Relaxed structures from a DFT study of AlCl3 adsorbed on Al/Sc-terminated Al3Sc(111) precovered with 2.5 acac per nm²

They can include metastable forms and reference structures, such as a clean host or a free molecule. Learned potentials proposed many of the starting structures, and made any amorphous part.

A slab (Al85C25Cl3H35O10Sc28), relaxed in rev-vdW-DF2 with the first 56 atoms held:
186
Lattice="15.3199 0 0 -7.66 13.2674 0 0 0 27.5" pbc="T T F"
Sc 0 0 6
Al 7.66 0 6
Al 2.736 0.948 6
Al 10.396 0.948 6
Sc 5.471 1.895 6
Al 13.131 1.895 6
Al 0.547 2.843 6
Al 8.207 2.843 6
Al 3.283 3.791 6
Sc 10.943 3.791 6
Al -1.641 4.738 6
Al 6.019 4.738 6
Sc 1.094 5.686 6
Al 8.754 5.686 6
Al -3.83 6.634 6
Al 3.83 6.634 6
Al -1.094 7.581 6
Sc 6.566 7.581 6
Al 1.641 8.529 6
Al 9.301 8.529 6
Sc -3.283 9.477 6
Al 4.377 9.477 6
Al -0.547 10.424 6
Al 7.113 10.424 6
Al -5.471 11.372 6
Sc 2.189 11.372 6
Al -2.736 12.32 6
Al 4.924 12.32 6
Al 6.019 0.316 8.364
Al 13.678 0.316 8.364
Al 1.094 1.264 8.364
Sc 8.754 1.264 8.364
Al 3.83 2.211 8.364
Al 11.49 2.211 8.364
Sc -1.094 3.159 8.364
Al 6.566 3.159 8.364
Al 1.641 4.107 8.364
Al 9.301 4.107 8.364
Sc 4.377 5.054 8.364
Al 12.037 5.054 8.364
Al -0.547 6.002 8.364
Al 7.113 6.002 8.364
Al 2.189 6.95 8.364
Sc 9.848 6.95 8.364
Al -2.736 7.897 8.364
Al 4.924 7.897 8.364
Sc 0 8.845 8.364
Al 7.66 8.845 8.364
Al -4.924 9.793 8.364
Al 2.736 9.793 8.364
Al -2.189 10.74 8.364
Sc 5.471 10.74 8.364
Al 0.547 11.688 8.364
Al 8.207 11.688 8.364
Sc -4.377 12.636 8.364
Al 3.283 12.636 8.364
Sc 2.203 2.455 10.745
Al 9.844 2.566 10.735
Al 4.928 3.436 10.734
Al 12.619 3.454 10.744
Sc 7.646 4.469 10.706
Al 10.409 5.385 10.741
Al 5.483 6.336 10.71
Al 0.547 7.199 10.709
Al 8.221 7.275 10.746
Al -4.353 8.244 10.722
Sc 3.268 8.181 10.709
Sc -1.084 12.034 10.748
Al 6.563 12.023 10.732
Al 1.67 12.937 10.732
Al 4.381 0.606 10.79
Sc 12.035 0.623 10.77
Al -0.554 1.604 10.771
Al 0.034 4.394 10.772
Al 2.748 5.338 10.809
Sc -2.213 6.326 10.843
Al -1.611 9.181 10.751
Al 6.001 9.167 10.771
Al 1.076 10.108 10.786
Sc 8.702 10.123 10.761
Al 3.852 11.038 10.844
Al -3.852 11.066 10.756
Al -5.991 12.914 10.787
Al 7.172 1.588 10.867
Al 9.435 8.499 12.928
Al 3.326 3.772 12.992
Al -1.549 4.589 13.033
Al 5.894 4.699 13.001
Al -0.949 7.672 13.047
Al 1.591 8.563 12.981
Sc 0.006 0.008 13.125
Al 10.297 1.102 13.103
Al 0.524 2.825 13.136
Al 8.297 2.994 13.127
Sc 11.003 3.846 13.117
Al 8.803 5.713 13.108
Al 3.933 6.626 13.112
Sc -3.258 9.44 13.134
Al 4.348 9.416 13.102
Al -2.888 12.229 13.08
Al 7.78 0.044 13.181
Al 13.13 1.902 13.206
Sc 6.628 7.599 13.173
Al -0.572 10.456 13.169
Sc 2.165 11.374 13.232
Al 5.012 12.34 13.248
Sc 5.486 1.852 13.262
Al 11.421 6.651 13.332
Al 6.983 10.5 13.312
Al -5.509 11.365 13.267
Sc 1.141 5.691 13.456
Al 2.766 0.918 13.558
O 2.716 9.475 14.264
O 6.849 0.801 14.597
O 7.641 6.353 14.6
O 3.661 12.303 14.55
O 11.52 5.254 14.712
O 2.838 6.413 14.687
O -3.352 7.925 14.7
O 7.035 9.069 14.687
C 1.941 10.235 15.32
O 2.863 1.168 15.424
C 4.309 1.554 15.386
O 0.414 5.429 15.379
H 0.446 8.627 15.405
H 3.713 3.636 15.704
C 6.382 0.269 15.781
Cl -0.084 0.527 15.844
H 5.466 3.339 15.836
H 5.223 6.357 15.926
C 7.97 6.535 15.883
H 0.198 11.997 15.945
C 3.615 11.986 15.886
H 9.087 4.72 15.987
C 11.725 5.344 16.02
C 3.087 6.409 15.989
C -3.323 7.816 16.023
C 7.41 8.98 15.96
C 5.115 0.551 16.128
C 4.469 2.917 16.061
H 4.536 7.982 16.107
C 1.029 9.287 16.066
H 12.641 3.45 16.331
C 2.79 10.983 16.252
H 7.669 11.08 16.282
C 4.418 6.929 16.419
H -2.233 9.614 16.376
H 10.883 3.431 16.519
C 7.851 7.772 16.512
H -3.988 9.789 16.503
H 11.849 0.645 16.595
C 8.381 5.3 16.605
C 0.852 5.506 16.582
C -0.281 12.767 16.572
C 11.785 4.035 16.727
C -3.414 6.576 16.652
C -3.15 9.107 16.737
H 0.305 9.868 16.659
H 5.488 12.721 16.667
Al 1.869 0.687 16.823
H 7.503 4.64 16.751
H 1.596 8.647 16.769
C 7.214 10.207 16.775
C 4.406 12.849 16.802
H 8.188 0.164 16.921
C 2.153 5.952 16.903
H 6.13 10.416 16.854
H 4.726 0.134 17.064
H 4.38 2.838 17.161
H 2.672 10.786 17.325
H -0.753 12.296 17.445
H -0.436 4.08 17.503
H 4.545 6.86 17.507
H 8.827 5.519 17.583
H -0.997 5.764 17.597
H 8.109 7.8 17.572
C -0.107 5.118 17.666
H -3.327 6.567 17.739
Cl -5.247 12.06 17.667
H 11.903 4.151 17.812
H -3.09 8.982 17.826
H 7.637 10.11 17.781
H 4.158 12.627 17.849
H 2.437 5.967 17.955
Cl 1.783 2.191 18.335
H 0.335 5.196 18.666

A slab (Al85C25Cl3H35O10Sc28), relaxed in rev-vdW-DF2 with the first 56 atoms held:
186
Lattice="15.3199 0 0 -7.66 13.2674 0 0 0 27.5" pbc="T T F"
Sc 0 0 6
Al 7.66 0 6
Al 2.736 0.948 6
Al 10.396 0.948 6
Sc 5.471 1.895 6
Al 13.131 1.895 6
Al 0.547 2.843 6
Al 8.207 2.843 6
Al 3.283 3.791 6
Sc 10.943 3.791 6
Al -1.641 4.738 6
Al 6.019 4.738 6
Sc 1.094 5.686 6
Al 8.754 5.686 6
Al -3.83 6.634 6
Al 3.83 6.634 6
Al -1.094 7.581 6
Sc 6.566 7.581 6
Al 1.641 8.529 6
Al 9.301 8.529 6
Sc -3.283 9.477 6
Al 4.377 9.477 6
Al -0.547 10.424 6
Al 7.113 10.424 6
Al -5.471 11.372 6
Sc 2.189 11.372 6
Al -2.736 12.32 6
Al 4.924 12.32 6
Al 6.019 0.316 8.364
Al 13.678 0.316 8.364
Al 1.094 1.264 8.364
Sc 8.754 1.264 8.364
Al 3.83 2.211 8.364
Al 11.49 2.211 8.364
Sc -1.094 3.159 8.364
Al 6.566 3.159 8.364
Al 1.641 4.107 8.364
Al 9.301 4.107 8.364
Sc 4.377 5.054 8.364
Al 12.037 5.054 8.364
Al -0.547 6.002 8.364
Al 7.113 6.002 8.364
Al 2.189 6.95 8.364
Sc 9.848 6.95 8.364
Al -2.736 7.897 8.364
Al 4.924 7.897 8.364
Sc 0 8.845 8.364
Al 7.66 8.845 8.364
Al -4.924 9.793 8.364
Al 2.736 9.793 8.364
Al -2.189 10.74 8.364
Sc 5.471 10.74 8.364
Al 0.547 11.688 8.364
Al 8.207 11.688 8.364
Sc -4.377 12.636 8.364
Al 3.283 12.636 8.364
Sc 12.062 0.61 10.744
Al -0.537 1.603 10.737
Al 4.913 3.471 10.738
Al 12.609 3.466 10.737
Al -0.019 4.404 10.738
Al 2.682 5.394 10.707
Sc -2.144 6.313 10.693
Al -1.664 9.173 10.729
Al 3.821 11.038 10.741
Al -3.853 11.066 10.748
Sc -1.088 12.018 10.665
Al 1.661 12.941 10.731
Al -6.064 12.958 10.717
Al 4.377 0.641 10.766
Al 7.136 1.572 10.764
Sc 2.193 2.531 10.755
Al 9.863 2.502 10.803
Sc 7.694 4.416 10.78
Al 10.453 5.34 10.764
Al 8.219 7.244 10.812
Al 0.519 7.289 10.778
Al -4.36 8.178 10.793
Sc 3.248 8.234 10.756
Al 6.054 9.116 10.826
Al 1.049 10.081 10.772
Sc 8.787 10.101 10.798
Al 6.605 12.038 10.76
Al 5.466 6.305 10.866
Al 13.196 2.04 12.997
Al 0.497 2.909 13.038
Al -3.727 6.604 13.037
Al -0.609 10.4 13.021
Al -2.708 12.328 12.953
Al 7.722 0.002 13.131
Al 2.774 0.875 13.125
Al 10.35 0.866 13.104
Sc 5.45 1.922 13.148
Al 8.175 2.78 13.145
Al -1.593 4.718 13.14
Al 5.919 4.69 13.114
Al 3.736 6.606 13.073
Al 4.438 9.496 13.098
Al 7.079 10.442 13.056
Sc 2.168 11.295 13.122
Al 4.959 12.303 13.129
Al 3.296 3.851 13.159
Sc 1.066 5.681 13.185
Al 9.012 5.764 13.156
Al -1.086 7.624 13.209
Al 9.413 8.419 13.208
Sc -3.327 9.508 13.177
Al -5.435 11.525 13.181
Sc 11.006 3.73 13.341
Sc 6.617 7.496 13.315
Al 1.53 8.536 13.267
Sc -0.031 0.063 13.352
O 5.954 0.045 14.309
O 3.544 2.214 14.261
O 4.631 7.88 14.341
O 6.635 5.699 14.495
O 7.219 9.178 14.531
O 3.58 10.403 14.462
O -4.519 10.639 14.525
O 5.886 12.898 14.714
C 8.005 5.316 14.912
C -5.182 9.383 15.011
C 2.429 9.633 14.999
O 0.675 0.76 15.171
O 10.343 3.576 15.237
C 4.678 2.349 15.284
C 7.994 3.864 15.293
H -3.16 8.507 15.334
H 1.241 11.491 15.257
C 5.54 0.039 15.647
C 9.154 3.174 15.624
H 4.019 4.397 15.59
Al -0.739 6.424 15.584
C 4.057 7.834 15.631
H 7.065 3.483 15.73
C 7.707 9.701 15.708
Cl 1.261 5.416 15.837
C 1.575 10.587 15.818
H 3.508 13.089 15.755
H 9.524 1.081 15.901
H 8.353 7.224 15.933
C 2.95 8.558 15.872
C -4.122 8.689 15.863
C 9.029 9.815 15.91
H -2.169 11.175 15.923
C 13.284 0.014 15.956
C 4.886 1.129 16.086
C 8.395 6.142 16.131
H 5.778 10.506 16.146
C 4.341 3.519 16.17
H 4.985 5.984 16.188
H 10.864 7.698 16.201
H 0.665 10.072 16.154
C 0.208 1.021 16.341
Cl -2.237 5.012 16.301
H 9.426 5.89 16.422
C -1.786 12.082 16.42
C 9.091 1.929 16.457
H -0.694 11.965 16.506
C 4.29 12.914 16.51
C 4.736 6.957 16.619
C 14.219 0.679 16.735
H 8.06 1.681 16.744
H -3.87 9.306 16.744
C 6.658 10.129 16.685
H 2.133 10.952 16.7
H 4.262 11.838 16.743
H 5.227 3.821 16.752
H 2.445 8.409 16.83
H 1.218 2.797 16.919
H 3.535 3.288 16.892
H 5.695 7.395 16.942
H 9.35 10.283 16.851
H 7.732 5.919 16.988
Cl -0.709 8.052 17.033
H 4.577 1.131 17.141
H 2.114 1.301 17.254
C 1.113 1.757 17.276
H 6.318 9.279 17.297
H 11.725 0.216 17.42
H 9.702 2.079 17.362
H 7.041 10.906 17.361
H -2.214 12.136 17.43
H 4.097 6.824 17.502
H 13.91 0.956 17.742
H 0.729 1.779 18.303

A slab (Al85C25Cl3H35O10Sc28), relaxed in rev-vdW-DF2 with the first 56 atoms held:
186
Lattice="15.3199 0 0 -7.66 13.2674 0 0 0 27.5" pbc="T T F"
Sc 0 0 6
Al 7.66 0 6
Al 2.736 0.948 6
Al 10.396 0.948 6
Sc 5.471 1.895 6
Al 13.131 1.895 6
Al 0.547 2.843 6
Al 8.207 2.843 6
Al 3.283 3.791 6
Sc 10.943 3.791 6
Al -1.641 4.738 6
Al 6.019 4.738 6
Sc 1.094 5.686 6
Al 8.754 5.686 6
Al -3.83 6.634 6
Al 3.83 6.634 6
Al -1.094 7.581 6
Sc 6.566 7.581 6
Al 1.641 8.529 6
Al 9.301 8.529 6
Sc -3.283 9.477 6
Al 4.377 9.477 6
Al -0.547 10.424 6
Al 7.113 10.424 6
Al -5.471 11.372 6
Sc 2.189 11.372 6
Al -2.736 12.32 6
Al 4.924 12.32 6
Al 6.019 0.316 8.364
Al 13.678 0.316 8.364
Al 1.094 1.264 8.364
Sc 8.754 1.264 8.364
Al 3.83 2.211 8.364
Al 11.49 2.211 8.364
Sc -1.094 3.159 8.364
Al 6.566 3.159 8.364
Al 1.641 4.107 8.364
Al 9.301 4.107 8.364
Sc 4.377 5.054 8.364
Al 12.037 5.054 8.364
Al -0.547 6.002 8.364
Al 7.113 6.002 8.364
Al 2.189 6.95 8.364
Sc 9.848 6.95 8.364
Al -2.736 7.897 8.364
Al 4.924 7.897 8.364
Sc 0 8.845 8.364
Al 7.66 8.845 8.364
Al -4.924 9.793 8.364
Al 2.736 9.793 8.364
Al -2.189 10.74 8.364
Sc 5.471 10.74 8.364
Al 0.547 11.688 8.364
Al 8.207 11.688 8.364
Sc -4.377 12.636 8.364
Al 3.283 12.636 8.364
Sc 2.18 2.489 10.666
Al 12.619 3.45 10.75
Sc 7.643 4.459 10.706
Al 10.409 5.373 10.736
Al 5.494 6.345 10.708
Al 0.548 7.205 10.712
Al 8.223 7.268 10.748
Al -4.345 8.237 10.713
Sc 3.277 8.185 10.708
Sc 8.707 10.114 10.743
Al -3.847 11.067 10.748
Sc -1.083 12.032 10.747
Al 4.407 0.633 10.78
Sc 12.028 0.62 10.777
Al -0.559 1.603 10.79
Al 9.828 2.545 10.752
Al 4.918 3.421 10.759
Al 0.027 4.408 10.77
Al 2.746 5.344 10.832
Sc -2.214 6.326 10.834
Al -1.604 9.18 10.751
Al 6.01 9.165 10.772
Al 1.085 10.116 10.786
Al 6.585 12.037 10.755
Al -5.978 12.924 10.817
Al 1.661 12.944 10.752
Al 7.143 1.59 10.897
Al 3.867 11.039 10.862
Al 9.445 8.485 12.907
Al 3.27 3.742 13.033
Al -1.54 4.596 13.026
Al 5.871 4.732 12.976
Al -0.951 7.666 13.049
Al 1.591 8.574 12.976
Al 2.788 0.954 13.1
Al 10.278 1.083 13.125
Al 0.557 2.85 13.137
Al 8.29 2.968 13.126
Sc 11.009 3.828 13.122
Al 8.814 5.695 13.082
Al 3.934 6.633 13.109
Sc -3.249 9.438 13.134
Al 4.373 9.413 13.112
Al -2.865 12.243 13.084
Sc 0.058 0.019 13.235
Al 13.16 1.896 13.224
Sc 6.64 7.601 13.201
Al -0.57 10.446 13.166
Al -5.475 11.303 13.228
Al 0.066 13.26 13.228
Al 11.425 6.638 13.332
Al 7.015 10.485 13.327
Sc 2.176 11.377 13.259
Al 5.032 12.345 13.255
Sc 5.516 1.919 13.503
Sc 1.141 5.712 13.483
O 2.737 9.464 14.253
O 7.656 6.307 14.577
O 3.709 12.274 14.579
O 11.553 5.237 14.708
O 2.85 6.465 14.681
O -3.374 7.92 14.7
O 7.141 9.058 14.729
O 6.655 0.558 14.759
C 1.99 10.224 15.331
O 5.352 2.876 15.351
O 0.42 5.542 15.418
H 0.493 8.619 15.396
Al 2.164 0.855 15.594
C 8.068 6.462 15.841
Cl 0.026 0.235 15.884
H 9.222 4.674 15.867
H 5.232 6.663 15.877
C 7.703 8.945 15.932
C 3.7 11.926 15.906
C 11.769 5.327 16.015
C 3.092 6.555 15.981
C -3.353 7.808 16.023
H 0.685 12.228 16.018
C 6.85 0.497 16.075
H 4.424 8.23 16.081
C 1.043 9.302 16.064
H 8.532 10.903 16.194
H 12.744 3.461 16.314
C 2.875 10.921 16.269
C 4.393 7.168 16.387
H -2.296 9.616 16.411
H -0.955 11.693 16.41
H 10.99 3.388 16.521
C 8.503 5.21 16.514
C 8.087 7.707 16.46
H -4.053 9.777 16.482
H 12.006 0.557 16.629
Cl 2.166 2.75 16.649
C 5.743 2.665 16.552
H 7.652 4.518 16.63
C 0.872 5.645 16.611
C -3.405 6.563 16.649
H 0.289 9.896 16.6
C -0.221 12.502 16.582
C 11.876 4.019 16.718
C -3.218 9.099 16.744
C 7.86 10.2 16.714
H 5.601 12.587 16.682
Cl -4.293 12.706 16.736
H 1.57 8.686 16.816
H 6.889 10.715 16.81
C 4.525 12.753 16.825
C 6.463 1.512 16.928
C 2.164 6.132 16.914
H 5.329 4.678 17.157
H 2.786 10.69 17.338
H 8.952 5.401 17.497
H 4.541 7.109 17.473
H 8.466 7.726 17.483
C 5.36 3.673 17.598
H -0.358 4.196 17.564
C -0.059 5.245 17.717
H -0.968 5.863 17.66
H -3.315 6.554 17.735
H 8.267 10.007 17.714
H 0.005 12.557 17.654
H 12.001 4.139 17.802
H -3.186 8.973 17.834
H 4.274 12.527 17.87
H 6.679 1.373 17.988
H 4.341 3.443 17.95
H 2.443 6.207 17.965
H 6.044 3.656 18.457
H 0.399 5.347 18.708

A slab (Al85C25Cl3H35O10Sc28), relaxed in rev-vdW-DF2 with the first 56 atoms held:
186
Lattice="15.3199 0 0 -7.66 13.2674 0 0 0 27.5" pbc="T T F"
Sc 0 0 6
Al 7.66 0 6
Al 2.736 0.948 6
Al 10.396 0.948 6
Sc 5.471 1.895 6
Al 13.131 1.895 6
Al 0.547 2.843 6
Al 8.207 2.843 6
Al 3.283 3.791 6
Sc 10.943 3.791 6
Al -1.641 4.738 6
Al 6.019 4.738 6
Sc 1.094 5.686 6
Al 8.754 5.686 6
Al -3.83 6.634 6
Al 3.83 6.634 6
Al -1.094 7.581 6
Sc 6.566 7.581 6
Al 1.641 8.529 6
Al 9.301 8.529 6
Sc -3.283 9.477 6
Al 4.377 9.477 6
Al -0.547 10.424 6
Al 7.113 10.424 6
Al -5.471 11.372 6
Sc 2.189 11.372 6
Al -2.736 12.32 6
Al 4.924 12.32 6
Al 6.019 0.316 8.364
Al 13.678 0.316 8.364
Al 1.094 1.264 8.364
Sc 8.754 1.264 8.364
Al 3.83 2.211 8.364
Al 11.49 2.211 8.364
Sc -1.094 3.159 8.364
Al 6.566 3.159 8.364
Al 1.641 4.107 8.364
Al 9.301 4.107 8.364
Sc 4.377 5.054 8.364
Al 12.037 5.054 8.364
Al -0.547 6.002 8.364
Al 7.113 6.002 8.364
Al 2.189 6.95 8.364
Sc 9.848 6.95 8.364
Al -2.736 7.897 8.364
Al 4.924 7.897 8.364
Sc 0 8.845 8.364
Al 7.66 8.845 8.364
Al -4.924 9.793 8.364
Al 2.736 9.793 8.364
Al -2.189 10.74 8.364
Sc 5.471 10.74 8.364
Al 0.547 11.688 8.364
Al 8.207 11.688 8.364
Sc -4.377 12.636 8.364
Al 3.283 12.636 8.364
Al 4.349 0.625 10.737
Al -0.492 1.562 10.732
Sc 2.213 2.543 10.668
Al 4.933 3.496 10.716
Al 12.567 3.477 10.694
Al 2.698 5.369 10.714
Sc -2.158 6.305 10.701
Al -4.357 8.159 10.732
Sc 3.298 8.244 10.745
Al -1.648 9.143 10.698
Sc 8.796 10.073 10.732
Al -3.855 11.088 10.749
Al 3.815 11.061 10.718
Al 1.623 12.921 10.73
Al -6.04 12.982 10.742
Sc 12.055 0.618 10.771
Al 7.125 1.58 10.774
Al 9.85 2.5 10.83
Al -0.015 4.391 10.813
Sc 7.689 4.445 10.806
Al 10.442 5.344 10.759
Al 5.475 6.306 10.827
Al 0.541 7.305 10.798
Al 6.035 9.163 10.807
Al 1.053 10.078 10.752
Al 6.598 12.044 10.785
Al 8.197 7.277 10.855
Sc -1.136 12.027 10.864
Al 13.302 2.077 12.908
Al 3.687 6.511 12.932
Al 7.048 10.546 12.945
Al 2.76 0.967 13.032
Al -0.615 10.247 13.012
Al -5.665 11.498 13.029
Al 10.419 0.884 13.093
Sc 5.481 1.887 13.064
Al 0.6 2.865 13.126
Al 3.327 3.782 13.149
Al -3.78 6.592 13.092
Sc -3.323 9.416 13.057
Sc 2.112 11.338 13.115
Al 8.27 2.935 13.247
Sc 11.012 3.739 13.232
Al 5.975 4.638 13.165
Al -1.615 4.772 13.199
Sc 1.096 5.664 13.246
Al 8.89 5.741 13.161
Al -1.069 7.572 13.186
Al 1.61 8.521 13.203
Al 9.43 8.497 13.249
Al 4.817 12.268 13.246
Al 7.801 0.116 13.301
Sc 6.461 7.607 13.306
Al 4.333 9.59 13.271
Sc 15.233 0.079 13.529
Al -2.873 12.252 13.531
O -4.285 11.108 14.228
O 6.54 0.766 14.49
O 10.799 2.008 14.504
O 6.087 5.916 14.599
O 8.097 8.527 14.597
O 0.757 12.039 14.608
O 5.043 8.496 14.719
O 5.792 12.962 14.767
C -4.634 9.753 14.908
C 9.668 2.822 14.989
O 8.685 5.608 14.984
H -2.45 9.286 15.095
C -2.001 13.079 15.21
O 0.708 0.229 15.426
H 4.148 1.349 15.6
C 10.306 4.018 15.64
H 8.645 1.022 15.733
Al -0.774 5.19 15.687
C 8.345 9.313 15.675
C -3.396 9.391 15.692
C 0.032 11.633 15.711
C 9.701 5.24 15.756
C 5.602 5.79 15.834
C 4.499 8.036 15.849
C 9.536 9.945 15.803
H 5.692 3.653 15.889
Cl 1.45 5.516 15.861
H 3.097 9.629 15.882
H 0.956 9.727 16.002
H 3.699 11.935 15.977
C -1.203 12.107 15.979
C 4.756 0.604 16.143
C 8.925 2.029 16.068
C 5.58 12.954 16.076
H -3.525 8.435 16.207
H 6.402 9.996 16.226
H 11.255 0.41 16.259
H 11.141 3.787 16.315
H 8.007 2.549 16.375
C 4.824 6.794 16.396
H 10.129 7.243 16.374
H -3.167 10.179 16.431
C 5.9 4.518 16.546
C 4.169 12.772 16.521
C 0.281 0.207 16.634
C 3.632 8.987 16.595
C 0.721 10.639 16.58
H -3.609 13.189 16.642
Cl -1.219 3.324 16.709
C 7.249 9.453 16.674
H -5.625 10.563 16.695
H 6.974 4.474 16.796
C 10.091 6.233 16.803
H 5.349 1.124 16.919
Cl -1.549 6.813 16.903
H -1.674 11.719 16.885
H 9.582 1.933 16.952
H 6.886 8.463 16.991
H 1.668 11.045 16.973
C 6.605 13.177 16.978
H 2.903 8.464 17.229
H 4.247 9.647 17.236
H 11.047 5.985 17.279
H 4.391 6.581 17.374
H 0.085 10.351 17.427
H 1.765 1.492 17.459
H 5.309 4.422 17.466
H 9.3 6.25 17.575
H 7.598 10.014 17.55
H 4.104 12.601 17.603
C 1.277 0.537 17.707
H -5.596 13.033 17.733
H 6.339 13.195 18.035
H 0.813 0.611 18.698

A slab (Al85C25Cl3H35O10Sc28), relaxed in rev-vdW-DF2 with the first 56 atoms held:
186
Lattice="15.3199 0 0 -7.66 13.2674 0 0 0 27.5" pbc="T T F"
Sc 0 0 6
Al 7.66 0 6
Al 2.736 0.948 6
Al 10.396 0.948 6
Sc 5.471 1.895 6
Al 13.131 1.895 6
Al 0.547 2.843 6
Al 8.207 2.843 6
Al 3.283 3.791 6
Sc 10.943 3.791 6
Al -1.641 4.738 6
Al 6.019 4.738 6
Sc 1.094 5.686 6
Al 8.754 5.686 6
Al -3.83 6.634 6
Al 3.83 6.634 6
Al -1.094 7.581 6
Sc 6.566 7.581 6
Al 1.641 8.529 6
Al 9.301 8.529 6
Sc -3.283 9.477 6
Al 4.377 9.477 6
Al -0.547 10.424 6
Al 7.113 10.424 6
Al -5.471 11.372 6
Sc 2.189 11.372 6
Al -2.736 12.32 6
Al 4.924 12.32 6
Al 6.019 0.316 8.364
Al 13.678 0.316 8.364
Al 1.094 1.264 8.364
Sc 8.754 1.264 8.364
Al 3.83 2.211 8.364
Al 11.49 2.211 8.364
Sc -1.094 3.159 8.364
Al 6.566 3.159 8.364
Al 1.641 4.107 8.364
Al 9.301 4.107 8.364
Sc 4.377 5.054 8.364
Al 12.037 5.054 8.364
Al -0.547 6.002 8.364
Al 7.113 6.002 8.364
Al 2.189 6.95 8.364
Sc 9.848 6.95 8.364
Al -2.736 7.897 8.364
Al 4.924 7.897 8.364
Sc 0 8.845 8.364
Al 7.66 8.845 8.364
Al -4.924 9.793 8.364
Al 2.736 9.793 8.364
Al -2.189 10.74 8.364
Sc 5.471 10.74 8.364
Al 0.547 11.688 8.364
Al 8.207 11.688 8.364
Sc -4.377 12.636 8.364
Al 3.283 12.636 8.364
Sc 8.767 10.088 10.624
Al 4.393 0.649 10.705
Al 7.112 1.592 10.709
Al 12.586 3.48 10.742
Al -0.015 4.423 10.73
Sc 7.657 4.416 10.665
Al 2.721 5.358 10.707
Al 0.555 7.281 10.745
Sc 3.319 8.201 10.723
Al -3.807 11.042 10.743
Al 3.83 11.067 10.698
Al 1.662 12.959 10.737
Sc 12.077 0.658 10.768
Al -0.507 1.574 10.795
Al 9.83 2.493 10.778
Al 4.9 3.524 10.754
Al 10.377 5.355 10.774
Al 5.478 6.321 10.841
Sc -2.187 6.369 10.806
Al 8.198 7.249 10.818
Al -4.389 8.193 10.789
Al 6.045 9.134 10.771
Al -1.627 9.17 10.817
Al 1.115 10.104 10.752
Sc -1.034 12.026 10.754
Al 6.56 11.97 10.846
Al -6.01 12.94 10.827
Sc 2.224 2.517 10.871
Al -1.725 4.673 12.947
Al -2.772 12.298 12.941
Al 1.695 8.535 13.012
Al 4.412 9.651 13.049
Al -5.484 11.296 13.041
Al 10.345 0.901 13.074
Sc 5.401 1.883 13.056
Al 0.465 2.95 13.071
Al 8.077 2.861 13.095
Al 6.007 4.691 13.052
Sc 1.041 5.736 13.112
Al 9.315 8.513 13.066
Al 7.162 10.315 13.057
Sc 2.166 11.38 13.136
Al 4.888 12.291 13.11
Sc 10.87 3.688 13.162
Al 8.759 5.632 13.164
Al 3.74 6.589 13.177
Sc -3.302 9.441 13.17
Al -0.512 10.418 13.185
Al 7.717 0.195 13.273
Al 13.257 2.009 13.268
Al -0.96 7.707 13.348
Sc -7.642 13.235 13.331
Al 2.826 0.707 13.447
Al 3.255 3.961 13.443
Al 11.341 6.521 13.41
Sc 6.541 7.539 13.481
O -2.135 11.017 14.264
O 10.726 2.025 14.483
O 0.598 10.988 14.531
O 4.032 1.558 14.609
O -0.212 6.466 14.633
O -2.221 8.282 14.572
O 6.022 12.771 14.587
O 4.692 7.373 14.67
O 1.463 0.709 14.776
C 12.112 1.977 15.052
C 0.303 12.33 15.08
C 3.567 2.811 15.217
C -3.069 7.247 15.191
H 11.997 4.15 15.368
O 7.306 7.499 15.408
H 5.616 3.518 15.535
C -2.079 11.65 15.529
H 2.435 12.648 15.458
C -0.913 6.007 15.73
H -4.688 8.652 15.65
H -4.207 11.847 15.766
C 5.31 12.949 15.752
C 12.231 0.786 15.947
C 1.451 1.562 15.859
C 12.189 3.215 15.93
H 2.509 6.5 15.911
C -0.957 12.316 15.853
C 2.364 2.544 16.034
C -2.208 6.316 15.95
C 4.452 7.385 15.982
H 2.495 8.259 16.036
C 1.463 12.711 15.981
C 4.673 3.379 16.087
H 0.316 4.286 16.063
C -4.055 7.898 16.15
H 5.036 10.879 16.22
H 9.026 0.485 16.327
H -0.635 1.416 16.355
H 13.191 3.328 16.366
C 3.02 7.353 16.392
C -3.315 11.557 16.351
H 4.378 4.336 16.541
C -0.096 5.14 16.629
H 10.588 7.128 16.55
C 6.856 7.468 16.606
H 11.441 3.158 16.744
H -3.479 10.529 16.707
C 5.419 11.798 16.698
C 0.351 1.29 16.827
H -2.663 5.864 16.836
H -0.966 12.874 16.793
H 11.667 0.838 16.888
H 4.837 2.613 16.918
H 2.231 3.174 16.918
C 5.474 7.444 16.91
H 6.476 11.605 16.948
H 1.509 12.039 16.859
H 0.758 5.702 17.042
H -3.528 8.373 16.998
H 0.408 0.248 17.183
Cl 8.02 3.347 17.181
H -3.234 12.222 17.222
H -0.693 4.763 17.469
H 2.916 7.279 17.482
H 8.465 6.516 17.627
H 8.563 8.287 17.603
H 4.856 11.986 17.621
H 0.414 1.958 17.696
C 7.869 7.439 17.713
H 5.188 7.439 17.96
Al 6.265 2.997 18.291
H 7.403 7.466 18.705
Cl 5.955 1.068 19.077
Cl 5.432 4.609 19.361
